DFT results

formula & symmetry & theory & remark & magnetic moment [μB per atom] \\
\hline
SrHgSbH & #156 & DFT (r2SCAN) & - & 0.00 \\
Rb2NaInF6 & Fm-3m & DFT (r2SCAN) & - & 0.00 \\
W$_2$TcSbSe$_5$ & #8 & optB86b-vdW & - & 0.00 \\
Na2RuONBr5 & Pnma & r²SCAN+rVV10 & - & 0.00 \\
ThB$_4$ & #127 & DFT (r2SCAN) & - & 0.00 \\
Ba$_2$Sb$_2$P$_5$Br & #11 & r²SCAN+rVV10 & - & 0.00 \\
YCuS$_2$ & #156 & r²SCAN+rVV10 & - & 0.00 \\
FrLi(N$_3$)$_2$ & #122 & r²SCAN+rVV10 & - & 0.00 \\
Cs2BiCuBr6 & Cm & DFT (r2SCAN) & - & 0.00 \\
Ca$_5$MgP$_4$ & #62 & r²SCAN+rVV10 & - & 0.00 \\
Nb2OCl7 & P-1 & r²SCAN+D4 & - & 0.00 \\
PrHoO$_2$Te & #107 & DFT (r2SCAN) & 4f moments left out & 0.00 \\
ordered Sr$_{0.5}$Ca$_{0.5}$Ga$_3$ & #25 & r²SCAN+rVV10 & - & 0.00 \\
YNiSi$_2$ & #63 & DFT (PBEsol) & - & 0.00 \\
Pt2Au3Al10 & Immm & DFT (r2SCAN) & - & 0.00 \\
Pb$_4$Er$_4$HgS$_{11}$ & #12 & DFT (PBEsol) & 4f moments left out & 0.00 \\
Pd3InSnS2 & R-3m & DFT (r2SCAN) & - & 0.00 \\
KSrCl3 & P3m1 & hybrid DFT (HSE06) & - & 0.00 \\
half-Heusler YAuPb & - & DFT (r2SCAN) & - & 0.00 \\
Pd$_3$Ga$_7$ & #229 & DFT (r2SCAN) & - & 0.00 \\
SrMgSn$_3$ & #107 & DFT (r2SCAN) & - & 0.00 \\
Th$_2$Hg & #140 & DFT (r2SCAN) & - & 0.00 \\
NaMg$_4$(AsO$_4$)$_3$ & #122 & DFT (r2SCAN) & - & 0.00 \\
Y2MgPd2 & P4/mbm & DFT (PBE) & - & 0.00 \\